trigonal Cd3SSeTe [P3m1] by PET-OMat-S (machine-learned potential) => volume 24.4 Å³/atom
hexagonal Ga2AlP3 [P63mc] by PBEsol => volume 20.2 Å³/atom